monolayer Ga2SSe2 in the α-In2Se3 structure with atomic sequence Se–Ga–S–Ga–Se from bottom to top, uniform P reversal with clamped lattice, initial state with the 4-coordinated metal below and the 6-coordinated metal above, s the all-atom path length by r2SCAN+rVV10 (remark: not checked against measurements) => voltage of the top-side vacuum with respect to the bottom-side vacuum at a path length s of 0.32 Å -1.33 V, voltage of the top-side vacuum with respect to the bottom-side vacuum at a path length s of 0.63 Å -1.19 V, voltage of the top-side vacuum with respect to the bottom-side vacuum at a path length s of 0.95 Å -0.97 V, voltage of the top-side vacuum with respect to the bottom-side vacuum at a path length s of 1.27 Å -0.72 V, voltage of the top-side vacuum with respect to the bottom-side vacuum at a path length s of 1.62 Å -0.46 V, voltage of the top-side vacuum with respect to the bottom-side vacuum at a path length s of 1.98 Å -0.22 V